Simulation summary

Calculations on a P_Hf center in monoclinic HfO₂ (net charge -1, off-centre P in the optimised geometry) with DFT (PBEsol) yield an on-site force constant of P (softest direction) of 20.6 eV/Å², an on-site force constant of P (intermediate direction) of 25.1 eV/Å² and an on-site force constant of P (stiffest direction) of 27.8 eV/Å².
Calculations on a P_Ga center in monoclinic Ga₂O₃ (tetrahedral gallium position, defect charge +2) with r2SCAN meta-GGA yield an on-site force constant of P (softest direction) of 53.0 eV/Å², an on-site force constant of P (intermediate direction) of 57.8 eV/Å² and an on-site force constant of P (stiffest direction) of 60.6 eV/Å².
With r2SCAN meta-GGA, we obtain for a Pᵢ center in 3C-SiC (charge state +5) an on-site force constant of P (softest direction) of 19.1 eV/Å², an on-site force constant of P (intermediate direction) of 32.9 eV/Å² and an on-site force constant of P (stiffest direction) of 35.7 eV/Å².
With HSE06 hybrid DFT, we obtain for zinc-blende AlP an on-site force constant of P (in any direction) of 12.7 eV/Å².
With DFT (PBEsol), we obtain for a P_In center in GaInZnO₄ (R3m) (ordered host, defect in charge state +2) (remark: its small supercell probably lowers the symmetry) an on-site force constant of P (softest direction) of 21.1 eV/Å², an on-site force constant of P (intermediate direction) of 24.5 eV/Å² and an on-site force constant of P (stiffest direction) of 24.7 eV/Å².
Calculations on a P_Al center in sapphire (Al₂O₃) (charge state +2) with r2SCAN meta-GGA yield an on-site force constant of P (softest direction) of 33.8 eV/Å², an on-site force constant of P (intermediate direction) of 36.8 eV/Å² and an on-site force constant of P (stiffest direction) of 36.8 eV/Å².
With r2SCAN meta-GGA, we obtain for P on Si's site in β-Si3N4 (P63/m) (charge -1, P relaxed off the site, like an interstitial beside a vacancy) an on-site force constant of P (softest direction) of 19.4 eV/Å², an on-site force constant of P (intermediate direction) of 22.3 eV/Å² and an on-site force constant of P (stiffest direction) of 32.3 eV/Å².
Calculations on a P_O center in cubic In₂O₃ (net charge +1, off-centre P in the optimised geometry) with r2SCAN meta-GGA yield an on-site force constant of P (softest direction) of 9.8 eV/Å², an on-site force constant of P (intermediate direction) of 20.8 eV/Å² and an on-site force constant of P (stiffest direction) of 25.0 eV/Å².